| Formula | Symmetry | Functional | Result |
|---|---|---|---|
| PuSbTe | P4/nmm, #129 | LDA | formation energy per atom -0.89 eV per atom |
| NiRu4 | I4/mmm, #139 | PBEsol | calculated bandgap energy 0.00 eV |